First-principles data

Compound & Space group & System & Theory & Remark & Result & experimental value \\
\hline
ReZrS$_{4}$ & P$\bar{6}$m2, hexagonal & biaxially strained by +1% in the (0001) plane, cell otherwise fixed & PBE+D3(BJ) & - & mean distance to the nearest neighbour 2.484 Å; shortest distance from Zr to its first shell of neighbours 2.544 Å; longest distance from Zr to its first shell of neighbours 2.544 Å & - \\
TiNaSSe & Pmm2, orthorhombic & +3% isotropic strain within the (001) plane & LDA & - & volume 25 Å³/atom & - \\
Ti$_{3}$SiO$_{8}$ & Cmmm, orthorhombic & - & PBE & - & volume 10 Å³/atom & - \\
FeCdO$_{2}$ & P4/mmm, tetragonal & under 1.5 GPa pressure & PBEsol & - & net magnetic moment 0.8 μB/atom & - \\
Ru$_{3}$IrSi$_{4}$ & Pm, monoclinic & - & LDA & doubtful: it includes the strain energy of another functional's geometry & formation energy -0.6 eV/atom & - \\
barium iron molybdenum oxide & I4/mmm, tetragonal & - & PBEsol & - & density of states within about 0.4 eV of the Fermi level 0.204 states/eV per atom; spin polarisation near the Fermi level -93.92 %; largest spin moment on one atom 3.693 μB & ordered moment = 0.38 μB (tetragonal double perovskite, for Fe, 290 K, at room temperature, far below saturation value, neutron diffraction Rietveld) \\
CdZnGe4O10 & Amm2 & -2.4% biaxial strain in the (001) plane & PET-OMAD-S+D3(BJ) (machine-learned potential) & doubtful: it relaxed to a cell whose proportions differ from the given one's by over 8% & volume 11 Å³/atom & - \\
Pb$_{4}$NbFe$_{6}$O$_{16}$ & C2, monoclinic & - & PBE+U & - & volume 19 Å³/atom & - \\